{"formula": "Mn₅Al (100) surface", "sg": "Cmmm", "case": "7.8 Å thick film", "xc": "DFT-PBEsol", "remark": "doubtful", "work function Φ [eV]": 4.78}
{"formula": "Pd₃NiZn₂ (010) surface", "sg": "Cmmm", "case": "19.0 Å thick film", "xc": "HISS", "magnetic moment [μB per atom]": 0.17}
{"formula": "Tl₄InBr₅ (110) surface", "sg": "I4/m", "case": "7.3 Å thick film", "xc": "r²SCAN+SOC", "calculated band gap Eg [eV]": 2.34}
{"formula": "Sc₂S₃ (100) surface", "sg": "Fddd", "case": "3.7 Å thick film", "xc": "r²SCAN+rVV10", "EA [eV]": 4.17}